zincblende boron nitride, N-site O complexed with B-site C, charge +1, spin 1/2, about C3v symmetry, nucleus: B with 4 N at 1.55 to 1.60 Å, 2.57 Å from the atom with the most spin, mean of 6 alike; DFT-HSE06; e²qQ/h for ¹¹B: 0.59 MHz; asymmetry parameter η: 0.25; spin-up minus spin-down electron count in the atom's Voronoi cell: 0.008 electrons; spin-up minus spin-down s occupation in the atom's PAW sphere: 0.001 electrons; atomic p spin population ρp (PAW sphere): 0.005 electrons